Computed values

[RPBE ΔSCF on r²SCAN+rVV10 geometries] bare Mo(110), surface Mo atom (bonded to 10 Mo, and to 2 C and Co of the adsorbate; 0.1 Å below the adsorbate-free surface's top heavy atom; one of 2 alike) beside intact adsorbed dicobalt hexacarbonyl tert-butylacetylene, coverage 0.65 per nm² (remark: its lab check passed, but had no case like this; partly dissociated, with a bond stretched by over 18%): Mo 3d5/2 BE (vs. EF, one-point calibration to experiment) = 227.41 eV, Mo 3d5/2 core-level shift with respect to the substrate line = -0.49 eV